At the scalar-relativistic CCSD(T) level, a pair of neutral Sc and Cu atoms in vacuum (lowest electronic state found, relative to the separate atoms) (remark: not checked against measurements) shows an E<sub>int</sub> at R = 2 Å of -0.286 eV and an E<sub>int</sub> at R = 2.2 Å of -1.051 eV.
At the r²SCAN with HSE06 band edges level, silver at the carbon position in 3C-SiC [F-43m, No. 216] (remark: less sure for a partly filled d or f shell) shows a (2+/+) thermodynamic transition level above the valence band edge of 1.73 eV and a (2+/+) thermodynamic transition level below the conduction band edge of 0.50 eV.
At the PBEsol on HSE06 geometries level, carbon at the oxygen position in ferroelectric orthorhombic HfO<sub>2</sub> (charge -1, spin 1/2, on the O site with 4 Hf at a mean 2.18 Å, about C1 symmetry, nucleus: Hf with 6 O at 2.09 to 2.31 Å and 1 C at 2.21 Å, 2.21 Å from the atom with the most spin) (remark: the electron may be partly the host's own; the isotropic part lacks core polarization) shows a ¹⁷⁷Hf Fermi contact hyperfine interaction of 63.6 MHz and a ¹⁷⁷Hf anisotropic hyperfine parameter b (A∥ = a + 2b) of 10.8 MHz.
According to HSE06 (relaxed in HSE06), fluorine substituting for oxygen in amorphous indium gallium oxide with In:Ga = 3:1 (at an O site originally bonded to Ga at 1.89 Å, Ga at 1.98 Å, In at 2.15 Å, In at 2.45 Å, Fermi level at the conduction band minimum, against ½F2 and ½O2) (remark: a learned potential made the glass; not checked against measurements; one site in one model) has an E^f (q = +1) of -1.00 eV and an E^f (q = -1) of 2.12 eV.
According to r²SCAN, N_O in amorphous In-Ga-Zn-O (In:Ga:Zn = 2:3:1) (remark: a learned potential made the glass; not checked against measurements, and a related check on crystals missed; a single hole may be bound too weakly) has a standard deviation over sites of the effective correlation energy U of 0.55 eV.
At the rev-vdW-DF2 level, Mo(321) with adsorbed HCOO (remark: this method missed its lab check) shows an E<sub>form</sub> (ref. H<sub>2</sub>O(g), CH<sub>4</sub>(g), H<sub>2</sub>(g)) of -0.43 eV.
At the HSE06 (relaxed in HSE06) level, interstitial O in amorphous In-Ga-Zn oxide (In:Ga:Zn = 2:1:3) (at a site where it rests at charge 0 as a peroxide ion, with O bonded to In at 2.16 Å, In at 2.25 Å, In at 2.29 Å, and O bonded to Zn at 2.07 Å, Zn at 2.10 Å) (remark: a learned potential made the glass; not checked against measurements, and a related check on crystals missed; the RPA puts such levels lower in energy; one site in one model; includes a lasting rearrangement of the glass) shows a (0/2−) thermodynamic transition level below the conduction band edge of 0.81 eV.
According to a collision-limit estimate on CCSD(T)//PBE0-D3(BJ), the gas-phase reaction ReCp(vtms)(CO)2 → ReCp(CO)2 + SiMe3(vinyl) (vtms: vinyltrimethylsilane) (remark: not checked against measurements) has a common logarithm of an upper bound on the high-pressure-limit rate constant in s⁻¹ at 200 °C of -4.7, a common logarithm of an upper bound on the high-pressure-limit rate constant in s⁻¹ at 300 °C of -0.4 and a common logarithm of an upper bound on the high-pressure-limit rate constant in s⁻¹ at 400 °C of 2.7.
At the r²SCAN level, 3C-SiC (F-43m) containing 1.8×10²¹ cm⁻³ of substitutional P_C (3.7% of the C sublattice) (periodic array of neutral dopants, at the undoped r2SCAN lattice, no spin-orbit coupling) (remark: not checked against measurements) shows a rigid-band E<sub>F</sub> − E<sub>CBM</sub> of the pure host at equal electron concentration of 0.711 eV and a DOS at the Fermi level in the rigid-band approximation (undoped host, same electron density) of 4.3e+21 per eV per cm³.
At the HSE06 ΔSCF on r²SCAN geometries level, a Ga atom (with a share of the trapped electrons; neighbours O at 1.94, 1.97, 2.01 and 2.02 Å; nearest metal In at 2.77 Å; 4.69 Å from the defect) at interstitial H (charge -1; as a hydroxyl; nearest metals In at 2.6 Å, In at 2.6 Å, Zn at 2.7 Å, In at 2.8 Å and In at 2.8 Å) in amorphous In-Ga-Zn oxide (In:Ga:Zn = 4:1:1) (remark: not checked against measurements; a learned potential made the glass; metals trap two of the electrons, and in HSE06 such forms are almost never as stable as charge +1; without the cell's charged background, about 0.2 eV higher per unit of positive charge) shows a XPS chemical shift ΔE<sub>b</sub> of the Ga 2p level relative to its mean in the defect-free film of -0.02 eV.
According to HSE, iron in an interstitial position paired with boron at a substitutional site in Si (charge 0, spin 3/2, about C3v symmetry, nucleus: Si with 4 Si at 2.35 to 2.36 Å, 4.54 Å from the atom with the most spin, mean of 3 alike) has a Voronoi spin population of the atom of 0.004 electrons, a s-projected spin magnetization within the atom's PAW sphere of 0.001 electrons and a l = 1 component of the spin population in the atom's PAW sphere of 0.002 electrons.
According to r²SCAN, an O atom (bonded to 1 Ga and 3 Zn at 1.89 to 2.12 Å) in amorphous InGaZnO_x (In/Ga/Zn molar ratio 1/4/1) (defect-free, quenched sample 1) (remark: such values missed their lab check; a learned potential made the glass) has an electric quadrupole coupling constant C_Q of the O-17 nucleus of -1.87 MHz and a quadrupolar asymmetry of 0.60.
At the r²SCAN level, Lu- and Nb-codoped o-HfO<sub>2</sub> (Pca2₁), Lu at 12.5% and Nb at 12.5% of the cation sublattice (stress-free, one quasi-random Hf24Lu4Nb4O64 cell, uniform polarization reversal with the polar and spacer layers swapping roles) (remark: the same calculation in r2SCAN+rVV10 missed its lab check; another path to the same state is lower; real films switch at far lower fields) shows an E<sub>c</sub> (intrinsic, max. path slope, forward) of 12.4 MV/cm and an intrinsic coercive field for backward switching, from the steepest slope of the energy path of 19.4 MV/cm.
According to r²SCAN+rVV10//rev-vdW-DF2, F* on Si-terminated IrSi(011) (lattice axes b < a < c) (remark: the same calculation in rev-vdW-DF2 missed its lab check on binding energies) has a G<sub>ads</sub> (harmonic), 10 Pa, 200 °C of -4.46 eV, a G<sub>ads</sub> (harmonic), 10 Pa, 300 °C of -4.25 eV and a G<sub>ads</sub> (harmonic), 10 Pa, 400 °C of -4.04 eV.
According to r²SCAN+rVV10, Pbcn-phase HfO<sub>2</sub> with Te substituting 12.5% of the cations (stress-free, one quasi-random Hf28Te4O64 cell) (remark: not checked against measurements) has a minimum pseudocubic lattice parameter of 4.986 angstrom, an intermediate axis length of the pseudocubic unit cell of 5.210 angstrom and a maximum pseudocubic lattice parameter of 5.628 angstrom.
At the PBEsol ΔSCF on r²SCAN+rVV10 geometries level, a surface O atom (bonded to 2 Si; 1.4 Å below the surface's top heavy atom; one of 4 alike) of low-cristobalite SiO<sub>2</sub>(101) covered with NH<sub>2</sub> at an areal density of 4.9 nm⁻² (remark: its lab check passed, but had no case like this; one of several forms of this termination; the surface is metastable, as it has a lower form) shows a binding energy E<sub>b</sub> of the oxygen 1s level with respect to the vacuum level on a scale anchored to one measured peak of 536.56 eV and an O 1s binding energy shift relative to the substrate peak of 0.21 eV.